Computed values

| Formula | System | Method | Remark | Result |
|---|---|---|---|---|
| corundum (alumina) | As incorporated on the Al sublattice, charge -1, spin 1/2, about C3 symmetry, nucleus: Al with 6 O at 1.89 to 1.95 Å, 3.11 Å from the atom with the most spin | PBEsol on HSE06 geometries | - | quadrupole coupling constant CQ(²⁷Al) 1.84 MHz; site spin magnetisation (Voronoi-cell integration) 0.000 electrons |
| AlH2Cl* dissociation to AlH2* + Cl* on the NiAl(110) surface exposing both Al and Ni | - | r2SCAN+rVV10//rev-vdW-DF2 | the same calculation in rev-vdW-DF2 missed its lab check; no saddle was found on the path | maximum energy along the proposed reaction path, relative to the adsorbed reactant 0.50 eV; Ea,app along the proposed path (gas-phase reactant as reference) -1.88 eV |
| reaction Si(CH3)(OC(CH3)(CHC(CH3)(O)))* → acac* + SiCH3* on Ni(111) | acac: acetylacetonate | RPBE//rev-vdW-DF2 | the saddle has no imaginary mode on a rigid slab | intrinsic activation energy of the surface step, from the adsorbed reactant 0.68 eV |
| AlHMe2 adsorbed on bare Mo(110) | 0.89 intact molecules per nm² | r2SCAN+rVV10 | partly dissociated, with a bond stretched by over 18%; at best metastable, as a reacted form is lower in r2SCAN+rVV10 | net Bader charge of the adsorbate -0.24 e; ΔWF on adsorption -0.30 eV |